Zn interstitial defect in hydrogenated amorphous silicon nitride with excess Si (SiN:H, 13 at.% H), averaged over the lowest-energy site in each cell by r²SCAN (remark: not checked against measurements; the glass is a bond-switching model) => transition level above valence band (+2/0) 0.37 eV
monoclinic HfO2 in P21/c, interstitial Ag, net spin 0 μB at charge +1 and 1 μB at charge 0 by HISS (remark: one charge is never the lowest (negative U); this method missed its lab check) => transition level above valence band (+1/0) 5.77 eV, transition level below conduction band (+1/0) 0.81 eV
HfZrO4 in Pc, Ti on Hf's site next to interstitial H, an ordered alloy, in its lowest form at each charge by HSE06 (remark: not checked against measurements) => transition level above valence band (+1/0) 3.36 eV, pressure coefficient of the transition level's height above the valence band (+1/0) 19 meV/GPa, pressure coefficient of the transition level's depth below the conduction band (+1/0) -8 meV/GPa
diamond cubic Si, Pt_{Si} center, lowest-energy configuration for each charge state by r²SCAN (remark: one charge would lose its carrier to a band) => transition level above valence band (+2/+1) -0.05 eV, pressure coefficient of the transition level's height above the valence band (+2/+1) -3 meV/GPa, pressure coefficient of the transition level's depth below the conduction band (+2/+1) -14 meV/GPa; vs lab value: Si (Fd-3m): defect level above the valence band = 70 meV (for Pt, double donor, ++/+, approximate)
Zr on N's site in free-standing monolayer ZrNCl (β) by rev-vdW-DF2 (remark: an unsure charge correction; such values missed their lab check) => transition level above valence band (-1/-2) 2.78 eV, transition level below conduction band (-1/-2) -0.87 eV, transition level relative to the vacuum level (-1/-2) -4.10 eV
4H-SiC in P63mc, F on C's site next to interstitial O, in its lowest form at each charge by r²SCAN (remark: not checked against measurements) => transition level above valence band (+1/0) 2.30 eV, pressure coefficient of the transition level's height above the valence band (+1/0) 5 meV/GPa, pressure coefficient of the transition level's depth below the conduction band (+1/0) -3 meV/GPa
an adatom of H on free-standing monolayer SnS (puckered) by r2SCAN+rVV10+SOC (remark: one charge is never the lowest in HSE06 (negative U); such values missed their lab check) => transition level above valence band (+1/0) 1.13 eV, transition level below conduction band (+1/0) 0.65 eV, transition level relative to the vacuum level (+1/0) -3.83 eV, transition level above valence band (0/-1) 0.83 eV, transition level below conduction band (0/-1) 0.95 eV, transition level relative to the vacuum level (0/-1) -4.13 eV
zinc-blende AsGa in F4̄3m, Va_{As} center, lowest-energy configuration for each charge state by r²SCAN (remark: one charge would lose its carrier to a band) => transition level above valence band (+3/+1) -0.17 eV, pressure coefficient of the transition level's height above the valence band (+3/+1) -102 meV/GPa, pressure coefficient of the transition level's depth below the conduction band (+3/+1) 213 meV/GPa
In adatom on free-standing phosphorene by r2SCAN+rVV10 (remark: depends on the cell's size; a carrier spreads over the cell; such values missed their lab check) => transition level above valence band (+1/0) 0.59 eV, transition level below conduction band (+1/0) 0.44 eV, transition level relative to the vacuum level (+1/0) -4.61 eV
Y on W's site in free-standing monolayer 2H-WS2 by rev-vdW-DF2 (remark: such values missed their lab check) => transition level above valence band (+1/0) -0.17 eV, transition level below conduction band (+1/0) 2.03 eV, transition level relative to the vacuum level (+1/0) -6.09 eV, transition level above valence band (0/-1) 0.67 eV, transition level below conduction band (0/-1) 1.19 eV, transition level relative to the vacuum level (0/-1) -5.26 eV
orthorhombic GeSe, Ni_{Ge} center by HSE06 (remark: less sure for a partly filled d or f shell; this method missed its lab check) => transition level above valence band (0/-1) 0.61 eV, transition level below conduction band (0/-1) 0.75 eV
C atom adsorbed on the surface of a freestanding 1T-SnS₂ monolayer by r2SCAN+rVV10 (remark: the same atoms are lower as another defect; such values missed their lab check) => transition level above valence band (0/-1) 2.18 eV, transition level below conduction band (0/-1) -0.23 eV, transition level relative to the vacuum level (0/-1) -4.93 eV
beta-Si3N4 in P63/m, Si on N's site next to a vacancy of N, on the N site with 3 Si neighbours at a mean 1.73 Å and the N site with 3 Si neighbours at a mean 1.74 Å, net spin 1 μB at charge +1 and 0 μB at charge 0, in a metastable form at charge 0 by DD-r2SCAN => transition level above valence band (+1/0) 2.65 eV, transition level below conduction band (+1/0) 4.31 eV
C in Fd-3m, Sb on C's site, in its lowest form at each charge by DD-r2SCAN => transition level above valence band (+1/0) 5.33 eV, pressure coefficient of the transition level's height above the valence band (+1/0) 5 meV/GPa, pressure coefficient of the transition level's depth below the conduction band (+1/0) 1 meV/GPa
HfSiO4 in I41/amd, vacancy of Si, net spin 2 μB at charge -2 and 1 μB at charge -3 by HISS (remark: one charge is never the lowest (negative U); the spin is unsure; this method missed its lab check) => transition level above valence band (-2/-3) 3.48 eV, transition level below conduction band (-2/-3) 4.73 eV
an adatom of Hf on free-standing monolayer 1T-HfSe2 by r2SCAN+rVV10 (remark: such values missed their lab check) => transition level above valence band (0/-1) 0.92 eV, transition level below conduction band (0/-1) 0.03 eV, transition level relative to the vacuum level (0/-1) -4.98 eV
Ni substitutional at the Pt site of freestanding single-layer 1T-PtS₂ by dielectric-dependent range-separated hybrid r2SCAN (remark: a charge is only barely stable; such values missed their lab check) => transition level above valence band (+1/0) 0.07 eV, transition level below conduction band (+1/0) 3.09 eV, transition level relative to the vacuum level (+1/0) -7.19 eV
alpha-SnO in P4/nmm, interstitial F by HSE06 (remark: an unsure finite-size correction; a lower state may be missing; a charge may not be stable; this method missed its lab check) => transition level above valence band (+1/-1) 0.27 eV, transition level below conduction band (+1/-1) 0.07 eV
adatom of Cl on free-standing puckered monolayer GeS by rev-vdW-DF2 (remark: one charge is never the lowest in HSE06 (negative U); such values missed their lab check) => transition level above valence band (+1/0) 0.45 eV, transition level below conduction band (+1/0) 1.21 eV, transition level relative to the vacuum level (+1/0) -4.71 eV
orthorhombic perovskite O₃PbZr in Pbam, Sn_{Pb} center, Wyckoff site 4g, coordinated by 4 O atoms, average bond length 2.50 Å by r2SCAN with HSE06 band edges (remark: the host's gap is unsure; the carriers probably lie mostly on the host's atoms) => transition level above valence band (+2/0) 1.39 eV, transition level below conduction band (+2/0) 2.47 eV
α-CaF₂, S_{F} center by HSE06 (remark: an unsure finite-size correction; the carriers may be the host's own; a charge may not be stable; the host's gap may be too narrow; not checked against measurements) => transition level above valence band (+5/+3) 1.19 eV, transition level below conduction band (+5/+3) 8.26 eV
C adsorbed on free-standing single-layer 2H-MoS₂ by r2SCAN+rVV10+SOC (remark: the same atoms are lower as another defect; such values missed their lab check) => transition level above valence band (0/-1) 1.96 eV, transition level below conduction band (0/-1) -0.23 eV, transition level relative to the vacuum level (0/-1) -4.16 eV
low quartz (O₂Si), Ce_{Si} center by DD-RSH-CAM (remark: less sure for a partly filled d or f shell; the carriers may be the host's own; a charge may not be stable; the host's gap may be too wide; not checked against measurements) => transition level above valence band (+1/0) 2.93 eV, transition level below conduction band (+1/0) 7.99 eV
wurtzite AlN in P6₃mc, Va_{Al}-Be_{Al} pair, net magnetization 1 μB (q = +1), 0 μB (q = 0), metastable geometry for q = +1 by r²SCAN (remark: the same atoms are lower as another defect; may be a broken-symmetry spin state; the spin is unsure; this method missed its lab check) => transition level above valence band (+1/0) 0.07 eV, transition level below conduction band (+1/0) 4.84 eV
YAG (Al₅O₁₂Y₃) in Ia3̄d, Wᵢ center by HSE06 (remark: a lower state may be missing; spin-orbit coupling matters here, and is left out; less sure for a partly filled d or f shell; the host's gap may be too narrow; this method missed its lab check) => transition level above valence band (+2/0) 4.96 eV, transition level below conduction band (+2/0) 1.33 eV
N₂OSi₂ in Cmc2₁, Wᵢ center by r2SCAN with HSE06 band edges (remark: a lower state may be missing; spin-orbit coupling matters here, and is left out; less sure for a partly filled d or f shell; the host's gap may be too narrow) => transition level above valence band (0/-1) 4.23 eV, transition level below conduction band (0/-1) 2.39 eV, transition level above valence band (-1/-2) 5.37 eV, transition level below conduction band (-1/-2) 1.24 eV
wurtzite CdS in P63mc, W on Cd's site by HSE06 (remark: spin-orbit coupling matters here, and is left out; less sure for a partly filled d or f shell) => transition level above valence band (+2/+1) 1.78 eV, transition level below conduction band (+2/+1) 0.45 eV
Al₇BN₈ in Cm, In_{B} center, alloy with ordered site occupancies by DD-RSH-CAM (remark: the carriers may be the host's own; a charge may not be stable) => transition level above valence band (0/-2) 5.34 eV, transition level below conduction band (0/-2) 0.58 eV
O₃W in P2₁/c, Liᵢ center by HSE06 (remark: a lower state may be missing; a less sure level; the host's gap is unsure; this method missed its lab check) => transition level above valence band (+1/0) 3.01 eV, transition level below conduction band (+1/0) 0.10 eV
an adatom of Hf on free-standing monolayer 2H-MoSe2 by r2SCAN+rVV10+SOC (remark: such values missed their lab check) => transition level above valence band (+2/+1) -0.40 eV, transition level below conduction band (+2/+1) 1.86 eV, transition level relative to the vacuum level (+2/+1) -5.88 eV
W-substitutional Al in freestanding ML 2H-WSe₂ by rev-vdW-DF2 (remark: such values missed their lab check) => transition level above valence band (+1/0) -0.10 eV, transition level below conduction band (+1/0) 1.70 eV, transition level relative to the vacuum level (+1/0) -5.41 eV, transition level above valence band (0/-1) 0.85 eV, transition level below conduction band (0/-1) 0.75 eV, transition level relative to the vacuum level (0/-1) -4.47 eV
InGaZnO4 in P2/m, Pt on Ga's site, with its cations ordered, net spin 0 μB at charge +1 and 1 μB at charge 0 by r²SCAN (remark: this method missed its lab check) => transition level above valence band (+1/0) 0.54 eV, transition level below conduction band (+1/0) 1.25 eV